Simulation summary

At the PBEsol+U level, GdGa$_3$O$_6$ (No. 146) (remark: doubtful: it includes the strain energy of another functional's geometry) shows a ΔE$_{mix}$ vs. R-3c Ga$_2$O$_3$ and R-3c Gd$_2$O$_3$ of 46.98 meV/atom.